Simulation summary

formula & space group & system & functional & result \\
\hline
cubic Ni3AgIn4 & Im-3m & - & PBEsol & volume per atom 15.9 A^3/atom \\
CaNiF6 & R-3 & +2.4% biaxial strain in the (11-20) plane & HSE06 & calculated lowest direct bandgap 4.353 eV; median optical transition energy 6.938 eV; strain energy Es 1.794 meV atom⁻¹; mean in-plane stress σ∥ (positive = tensile) 1.372 GPa \\
monoclinic PtNb2S4Se2 & C2/m & ε_biax = +1.2% in the (010) plane & rVV10 & volume per atom 21.3 A^3/atom \\
monoclinic Fe2Co7Pt3 & Cm & - & PBEsol & N(E) within ~0.4 eV of EF 1.038 states/eV per atom; spin polarization near the Fermi level -47.61 %; largest local spin magnetic moment μ_spin 2.739 μ_B \\
Gd2Pd6In & P-3m1 & - & HSE06 & spin polarization near the Fermi level 4.59 %; largest local spin magnetic moment μ_spin 7.098 μ_B \\
tetragonal CsKCu2C4 & P4/mmm & ε_biax = +1.5% in the (001) plane & r2SCAN & strain energy Es 1.268 meV atom⁻¹; mean in-plane stress σ∥ (positive = tensile) 0.575 GPa \\
Zr2Co3Ni & R-3m & +1.5% biaxial strain in the (10-10) plane, other dimensions held & r2SCAN & nearest-neighbor distance averaged over all atoms 2.577 Å; distance from zirconium to the closest atom in its first coordination shell 2.849 Å; longest Zr bond length in the first coordination shell 3.011 Å \\
tetragonal PdNi2In & P4/mmm & - & PET-OMat-S (machine-learned potential) & Hill-averaged shear modulus GH 52.45 GPa; Young's modulus (Voigt–Reuss–Hill average) 140.8 GPa; single-crystal elastic constant C11 193.6 GPa; single-crystal elastic constant C12 134.6 GPa; single-crystal elastic constant C13 127.9 GPa; single-crystal elastic constant C33 178.5 GPa \\